DFT results

With DFT-PBEsol, we obtain for monoclinic ordered NbAs0.5P0.5 [Pc, no. 7] (+1.8% [100]/[010] shear strain) a lowest zone-center optical phonon frequency (negative if imaginary) of 138.2 cm-1.